Calculated properties

CH3CO(ads) → CH3C(ads) + O(ads) on the Rh(211) surface
functional: optB88-vdW//rev-vdW-DF2
remark: the same calculation in rev-vdW-DF2 missed its lab check
activation barrier from the adsorbed reactant: 1.01 eV

the reaction Ru(CH3)Cp(CO)* → Ru(CH3)(CO)* + (Cp)* on Ru(0001)
functional: optB88-vdW//rev-vdW-DF2
remark: the same calculation in rev-vdW-DF2 missed its lab check; DFT didn't follow the whole path
activation barrier from the adsorbed reactant: 0.57 eV

reaction Al(CH3CH(CH3)O)(N(CH3)2)* → Al(CH3CH(CH3)O)* + N(CH3)2* on Al-terminated γ-TiAl(110)
functional: RPBE//rev-vdW-DF2
activation barrier from the adsorbed reactant: 0.84 eV

reaction Mo((CH3)3CN)2(N(CH3)2)2* → Mo((CH3)3CN)2(CH3NCH2)(N(CH3)2)* + H* on Mo(110) precovered with 3.4 C2H5 per nm², 1.75 nm² cell
functional: r2SCAN+rVV10//rev-vdW-DF2
remark: the same calculation in rev-vdW-DF2 missed its lab check on clean surfaces' barriers; the layer rearranges into a higher form than its reference, and a lower one may exist
activation barrier from the adsorbed reactant: 0.50 eV
energy of the transition state relative to the gas-phase reactant: -2.34 eV
energy of the transition state less that on the clean surface, both relative to the gas: 2.49 eV

the reaction CH3CNCH2* → CH2CNCH2* + H* on Al/Rh-terminated RhAl(110)
functional: rev-vdW-DF2
remark: this method missed its lab check
activation barrier from the adsorbed reactant: 0.59 eV

CH3Cl(ads) → CH3(ads) + Cl(ads) on Si-terminated Mo3Si(110)
functional: optB88-vdW//rev-vdW-DF2
remark: the same calculation in rev-vdW-DF2 missed its lab check
activation barrier from the adsorbed reactant: 0.90 eV
energy of the transition state relative to the gas-phase reactant: 0.35 eV

the reaction CH3C(CH3)NC* → CH3C(CH2)NC* + H* on Ni/Si-terminated NiSi(111)
functional: r2SCAN+rVV10//rev-vdW-DF2
remark: the same calculation in rev-vdW-DF2 missed its lab check
activation barrier from the adsorbed reactant: 1.54 eV

the reaction AlCl2* → AlCl* + Cl* on Al/Ir-terminated IrAl(110)
functional: r2SCAN+rVV10//rev-vdW-DF2
remark: the same calculation in rev-vdW-DF2 missed its lab check
activation barrier from the adsorbed reactant: 0.22 eV

surface reaction CHCHCHCHCH(ad) → CHCHCHCH(ad) + CH(ad) on Si-terminated MoSi2(10-11) (hexagonal phase)
functional: optB88-vdW//rev-vdW-DF2
remark: the same calculation in rev-vdW-DF2 missed its lab check
activation barrier from the adsorbed reactant: 1.17 eV

cyclo[CH2CH2CH2CHCH]_ads → cyclo[CH2CH2CHCHCH]_ads + H_ads at the tungsten (110) surface
functional: RPBE//rev-vdW-DF2
activation barrier from the adsorbed reactant: 0.56 eV
energy of the transition state relative to the gas-phase reactant: -0.13 eV

the reaction SiFN(CH3)2* → SiN(CH3)2* + F* on Ru/Si-terminated CsCl-type RuSi(110)
functional: optB88-vdW//rev-vdW-DF2
remark: the same calculation in rev-vdW-DF2 missed its lab check
activation barrier from the adsorbed reactant: 0.86 eV

the reaction Al(C2H5)3* → Al(C2H5)2* + C2H5* on Al/Ni-terminated NiAl(110) precovered with 4.3 CO per nm², 0.94 nm² cell
functional: rev-vdW-DF2
remark: this method missed its lab check on clean surfaces' barriers; it may split as it lands
activation barrier from the adsorbed reactant: 0.16 eV

breakdown of CHCCH already adsorbed on copper (111) into CHC* and CH*
functional: RPBE//rev-vdW-DF2
activation barrier from the adsorbed reactant: 1.84 eV

C2H2(ads) → CHC(ads) + H(ads) on Si-terminated NbSi2(10-12)
functional: rev-vdW-DF2
remark: this method missed its lab check
activation barrier from the adsorbed reactant: 0.88 eV
energy of the transition state relative to the gas-phase reactant: -1.79 eV

reaction SiCl3CH3* → SiCl2CH3* + Cl* on Si-terminated ZrSi2(021) (axes c < a < b)
functional: optB88-vdW//rev-vdW-DF2
remark: the same calculation in rev-vdW-DF2 missed its lab check; DFT didn't follow the whole path
activation barrier from the adsorbed reactant: 0.35 eV
energy of the transition state relative to the gas-phase reactant: -0.16 eV

CH3C(CH)NCCH2* → CH3CCH* + CH2CN* on Si-terminated CoSi2(111)
functional: r2SCAN+rVV10//rev-vdW-DF2
remark: the same calculation in rev-vdW-DF2 missed its lab check
activation barrier from the adsorbed reactant: 1.17 eV